DFT results

crystal, space group, system, functional, remark, result
orthorhombic Fe2AlV, "F222, orthorhombic", -, PBEsol, doubtful, net magnetic moment μ 0.3 μB per atom
cubic NbRb2Cl6, "Fm-3m, cubic", "S replacing Cl, 1 out of 24", PBEsol, -, density of states within about 0.4 eV of the Fermi energy 0.666 states/eV per atom
orthorhombic Mg2GeSiN4, "Pmn2_1, orthorhombic", -, HISS, -, computed min. direct gap 4.950 eV
monoclinic WAs2, "C2/m, monoclinic", "N replacing As (6-fold site), 1 out of 24", r2SCAN, -, lattice parameter a 9.088 Å; b 3.329 Å; lattice parameter c 7.728 Å; ⟨d⟩ from the doped site to its 6 NNs 2.526 Å; atomic volume change ΔΩ/Ω0 -0.474 %